{"formula": "GaAl₂N₃", "sg": "Cm, No. 8", "case": "(010) biaxial strain, ε∥ = +1.5%, ε⊥ = 0", "xc": "DFT-PBEsol", "hole effective mass (harmonic mean over directions) [m0]": 0.646, "strain energy per atom [meV per atom]": 6.765, "average in-plane stress (σxx + σyy)/2 (tensile > 0) [GPa]": 6.707}
{"formula": "NaLiAl2O4", "sg": "Pc", "case": "-2% biaxial strain in the (100) plane", "xc": "HSE06@PBE", "calculated VBM–CBM gap [eV]": 5.92}
{"formula": "cubic BaTiO₃", "case": "(111) biaxial strain, ε = -2%", "xc": "DFT (LDA)", "effective mass of electrons [m0]": 0.55, "experiment": "unstrained BaTiO3 (P4mm): electron mass = 6.5 m_e"}
{"formula": "Al₂CO", "sg": "P6̄m2, No. 187", "xc": "MS2", "calculated VBM–CBM gap [eV]": 2.09}
{"formula": "AlN", "case": "pressurized to 3 GPa", "xc": "GW (G0W0@PBEsol)", "calculated lowest direct bandgap [eV]": 5.749, "experiment": "AlN (wurtzite, P63mc) at ambient pressure: band gap = 6.2 eV (298 K)"}
{"formula": "TiCoCu2", "sg": "P4mm", "case": "at 4.5 GPa", "xc": "EAM (force field)", "remark": "doubtful: it relaxed to a cell whose proportions differ from the given one's by over 8%", "cell volume per atom [Å3/atom]": 12.7}
{"formula": "TaSiCSn", "sg": "Pmm2, No. 25", "case": "uniaxial strain ∥ [001]: -1.5%, transverse dimensions constant", "xc": "DFT-PBEsol", "remark": "doubtful", "average Fermi velocity [10⁵ m/s]": 3.041}
{"formula": "Cu₃VSe₂S₂", "sg": "Cmm2, No. 35", "case": "(010) biaxial strain, ε = -1.2%", "xc": "PET-OMAD-S+D3(BJ) (machine-learned potential)", "cell volume per atom [Å3/atom]": 18.4}